compound; symmetry; system; theory; remark; result
InZrSc2; -; (100) film, film thickness ca. 13 Å, Miller indices {110} referred to the underlying tetragonal lattice; LDA; -; DOS near EF (about ±0.2 eV) 1.504 states/eV per atom
Sr3CaZn2; P4/mmm; (110) surface, 8.2 Å film; HSE06; doubtful; DOS near EF (about ±0.2 eV) 0.796 states/eV per atom
BiIn4 (010); C2/m; 4.7-Å-thick slab; rMS-RPBEl; -; DOS near EF (about ±0.2 eV) 0.368 states/eV per atom
Mg2CaBa3 (110); P4/mmm; 9.0-Å-thick slab; r2SCAN; -; DOS near EF (about ±0.2 eV) 1.358 states/eV per atom
MnScGe (10-10); P-62m; 11.3-Å-thick slab; HSE06; -; "DOS near EF (about ±0.2 eV) 0.433 states/eV per atom; spin polarization near EF -40.08 %; largest single-site spin moment (m_max) 4.014 Bohr magnetons"
RuSrGe3 (10-10); P6_3/mmc; 10.6-Å-thick slab; rev-vdW-DF2; -; DOS near EF (about ±0.2 eV) 0.663 states/eV per atom
Zr4GeC2As (11-20); P-6m2; 8.4-Å-thick slab; r²SCAN+D3(BJ); -; DOS near EF (about ±0.2 eV) 0.360 states/eV per atom
Y3ScC2Se2; P3m1; -; LDA; -; DOS near EF (about ±0.2 eV) 0.078 states/eV per atom
ThC; -; (001) film, thickness ≈ 8 Å, Y substituted for the outermost Th; HSE06; -; DOS near EF (about ±0.2 eV) 0.249 states/eV per atom
RhNb; -; (001) film, thickness ≈ 11 Å; HISS; -; DOS near EF (about ±0.2 eV) 0.527 states/eV per atom
Sn2InNi2 (100); Pmmn; 6.6-Å-thick slab; r2SCAN; -; DOS near EF (about ±0.2 eV) 0.483 states/eV per atom
Hf2PdAu3; P4mm; -; PBEsol; -; "DOS near EF (about ±0.2 eV) 0.296 states/eV per atom; shear modulus (VRH average) 63.62 GPa; VRH Young's modulus 170.9 GPa; elastic modulus C11 215.9 GPa; elastic modulus C12 180.9 GPa; elastic modulus C13 127.8 GPa"
MnPdTe4; C2/m; -; HLE17; -; "DOS near EF (about ±0.2 eV) 0.480 states/eV per atom; spin polarization near EF 17.71 %; largest single-site spin moment (m_max) 3.745 Bohr magnetons"
FeZr2Sc; -; (001) film, film thickness ~8 Å, plane indexed on the ordered lattice; HSE06; -; DOS near EF (about ±0.2 eV) 0.898 states/eV per atom
Ni2YbP2 (100); I4/mmm; 5.8-Å-thick slab; HSE06; -; DOS near EF (about ±0.2 eV) 0.363 states/eV per atom
Sn4CuAuPd2; -; (10-10) film, thickness ≈ 11 Å, Sb substituted for the outermost Sn; PBEsol; -; DOS near EF (about ±0.2 eV) 0.523 states/eV per atom
Ga4La9 (110); I4/m; 8.6-Å-thick slab; r2SCAN; -; DOS near EF (about ±0.2 eV) 0.919 states/eV per atom
AlPtBa2 (11-20); R3m; 8.9-Å-thick slab; HSE06; -; DOS near EF (about ±0.2 eV) 0.539 states/eV per atom
ZnCu2Au; -; (100) film, thickness ≈ 8 Å, Hg substituted for the outermost Au; HSE06; doubtful; DOS near EF (about ±0.2 eV) 0.210 states/eV per atom
InTeS2 (10-10); R-3m; 10.9-Å-thick slab; r2SCAN; -; DOS near EF (about ±0.2 eV) 0.158 states/eV per atom
Sc2MgSe (11-20); R-3m; 5.4-Å-thick slab; vdW-DF2; -; DOS near EF (about ±0.2 eV) 1.190 states/eV per atom
IrNiO4; -; (010) film, about 12 Å thick ({110} on the underlying tetragonal axes), with N for the outermost O; PBEsol; -; "DOS near EF (about ±0.2 eV) 0.746 states/eV per atom; spin polarization near EF 14.07 %; largest single-site spin moment (m_max) 0.890 Bohr magnetons"
BiTi; P4/nmm; sheet, 2L; WC; -; DOS near EF (about ±0.2 eV) 0.800 states/eV per atom
TiAgAl2; P4mm; -; LDA; -; "DOS near EF (about ±0.2 eV) 0.526 states/eV per atom; average Fermi velocity 3.885 10⁵ m/s"
Ir2TaScCa (100); I-4m2; 8.7-Å-thick slab; r2SCAN; -; DOS near EF (about ±0.2 eV) 0.816 states/eV per atom
AuPdLaGe2; -; (100) film, around 9 Å in thickness, indices relative to the ordered structure's axes, outermost Au exchanged for Cd; BLYP; doubtful; DOS near EF (about ±0.2 eV) 0.509 states/eV per atom
CoLaBC (100); P4/nmm; 9.3-Å-thick slab; HISS; doubtful: the cells may be in different spin or electronic states, so their differences needn't come from the stated change; "DOS near EF (about ±0.2 eV) 0.140 states/eV per atom; spin polarization near EF 21.90 %; largest single-site spin moment (m_max) 1.681 Bohr magnetons"
Al2NiSr (11-20); R3m; 6.3-Å-thick slab; r²SCAN+rVV10; -; DOS near EF (about ±0.2 eV) 0.740 states/eV per atom
TaTi2 (10-11); P6/mmm; 9.1-Å-thick slab; r2SCAN; doubtful: the cells may differ in a second way, such as a distortion that only some of them made, so their differences needn't come from the stated change; DOS near EF (about ±0.2 eV) 1.670 states/eV per atom
V2La3N6 (101); I4/mmm; 11.4-Å-thick slab; HSEsol; -; DOS near EF (about ±0.2 eV) 0.152 states/eV per atom
Al3TiHf2 (10-10); P6_3/mmc; 9.2-Å-thick slab; HLE17; -; DOS near EF (about ±0.2 eV) 1.034 states/eV per atom
GdPdAl; -; (10-10) film, about 12 Å thick, with Lu for the outermost Gd; r2SCAN; -; "DOS near EF (about ±0.2 eV) 0.629 states/eV per atom; spin polarization near EF 12.32 %; largest single-site spin moment (m_max) 7.158 Bohr magnetons"